(101) face of alpha-cristobalite SiO2 carrying 4.9 hydroxyls per square nanometre as single silanols, surface O atom (bonded to Si, and to Hf of the adsorbate; 0.4 Å below the adsorbate-free surface's top heavy atom) beside the adsorbed product of the step Hf-O-H* + SiCl4 → Hf-O-SiCl3* + HCl (earlier: HfCl4 binds at O-H and loses Cl as HCl, then H2O replaces the grafted group's Cl with OH, releasing HCl (three times)), coverage 0.61 per nm² | HSE06 ΔSCF on r2SCAN+rVV10 geometries (remark: its lab check passed, but had no case like this; the product may have lower forms) | EB(O 1s) (adsorbate-free surface E_vac = 0, calibrated to one experimental line) 537.24 eV | O 1s binding energy shift relative to the substrate peak -0.72 eV